First-principles data

- Nb$_{2}$Cu$_{3}$Al in P6$_{3}$/mmc, no. 194: DFT (r2SCAN) lattice parameter a 4.956 angstrom, c-axis lattice parameter 7.931 angstrom, crystallographic density D$_{x}$ 7.942 g/cm^3, average nearest-neighbor distance 2.567 angstrom, shortest interatomic contact 2.410 angstrom
- MgLa$_{2}$YO in P4/mmm, no. 123, neutral point defect Vac$_\text{La}$, 30-atom supercell, referenced to the pure elements: hybrid DFT (HSE06) (remark: doubtful: it includes the strain energy of another functional's geometry) defect formation enthalpy ΔH$_{f}$ 1.8 eV
- La2SnO5 in Pbam, H substituting for O (next to 4 La), 1 in 20: DFT (r2SCAN) calculated widest gap in the density of states around E$_{F}$ 2.801 eV, calculated E$_{LUMO}$ − E$_{HOMO}$ 0.000 eV
- KAuS$_{3}$ (001) surface in C2/c, no. 15, 10.3 Å thick layer: hybrid DFT (HSE06) calculated bandgap 2.9 eV
- PbTe2 in Pa-3, (001) surface, 7.6 Å film: HSEsol calculated bandgap 1.4 eV
- Zr2TiSiO8 in Pm: MS2 (remark: doubtful: it includes the strain energy of another functional's geometry) formation energy from the elements -3.0 eV atom⁻¹
- Ca5Ir3O12 in P-62m, Mn substituting for Ir, 1 in 6: hybrid DFT (HSE06) (remark: doubtful: the cells may be in different spin or electronic states, so their differences needn't come from the stated change) D(E) averaged from about 0.4 eV below to about 0.4 eV above E$_{F}$ 0.077 states/eV per atom
- Pt$_{2}$Si in P31m, no. 157, point defect Zn$_\text{Pt}$ (11-fold site), 1 in every 18 substituted: hybrid DFT (HSE06) substitution energy 0.5 eV
- La$_{2}$Zn$_{6}$Ge$_{3}$ in P$\bar{6}$2m, no. 189: hybrid DFT (HSE06) calculated bandgap 0.0 eV
- Ta$_{2}$Nb$_{7}$ in C2/m, no. 12: PET-OMAD-S (machine-learned potential) formation energy from the elements 0.0 eV atom⁻¹
- Hf$_{2}$Pt$_{3}$Pd (110) surface in P4mm, no. 99, 7.2 Å thick layer: hybrid DFT (HSE06) WF 4.4 eV
- Ag3Cd2BiO6 in C2/m, As substituting for O (site 2 of 2), 1 in 18: hybrid DFT (HSE06) (remark: doubtful: the average over energy may be far from the value at the Fermi level itself, and can even change the other way) D(E) averaged from about 0.4 eV below to about 0.4 eV above E$_{F}$ 0.110 states/eV per atom